Simulation summary

[PET-OMAD-S (machine-learned potential)] CsNaBr2 in P4/nmm, -1.5% biaxial strain in the (001) plane: elastic strain energy = 1.744 meV per atom, mean in-plane normal stress in the tension-positive convention = -0.513 GPa
[PET-MAD-S 1.6 (machine-learned potential)] B20 PtAl in P213, -2.4% uniaxial strain along [001]: elastic strain energy = 5.369 meV per atom, tension-positive uniaxial stress = -4.932 GPa
[PET-MAD-S 1.6 (machine-learned potential)] Pt7Pd in No. 225, (001) plane strained biaxially by +2.25%, remaining dimensions unchanged: elastic strain energy = 19.52 meV per atom, mean in-plane normal stress in the tension-positive convention = 8.681 GPa
[SevenNet-l3i5 (machine-learned potential)] ordered Si0.5Ge0.5S2 in No. 82, (100) plane strained biaxially by -3%, remaining dimensions unchanged: elastic strain energy = 8.769 meV per atom, mean in-plane normal stress in the tension-positive convention = -2.053 GPa
[GGA-PBEsol] CrCu2ZnN in No. 123, (001) plane strained biaxially by -4.5%, remaining dimensions unchanged: elastic strain energy = 58.81 meV per atom, mean in-plane normal stress in the tension-positive convention = -21.27 GPa
[PET-OMat-S (machine-learned potential)] GeBi2Se4 in No. 166, -0.8% biaxial strain parallel to (0001): elastic strain energy = 0.572 meV per atom, mean in-plane normal stress in the tension-positive convention = -0.439 GPa
[SevenNet-l3i5 (machine-learned potential)] CoPd in Pmma, -3% biaxial strain in the (001) plane: elastic strain energy = 18.08 meV per atom, mean in-plane normal stress in the tension-positive convention = -7.141 GPa
[PET-MAD-S 1.6 (machine-learned potential)] α-Ti3C2Si, +2% biaxial strain parallel to (10-10): elastic strain energy = 10.64 meV per atom, mean in-plane normal stress in the tension-positive convention = 6.920 GPa